Computed values

Crystal  Symmetry  System  Functional  Result
Co5Al4Si  P4/mmm, no. 123  -  r²SCAN  lowest antisite pair formation energy -0.24 eV
Ba4Th3O10  Pbca, no. 61  -  r²SCAN  weighted surface energy γ̄ (Wulff shape) 0.73 J m⁻²; fraction of the Wulff shape covered by the predominant {hkl} family 41 %; flatness of the Wulff construction 1.3; particle elongation (Gibbs–Wulff construction) 1.02; Wulff shape sphericity Ψ 0.85; formation energy ΔE_f for a 5 nm crystallite -3.401 eV per atom
Co5Pt4  I4/mmm  (107) surface  r²SCAN  work function Φ 4.99 eV
Ba6V12O35(O2)  P1, no. 1  -  r²SCAN  K_0 54 GPa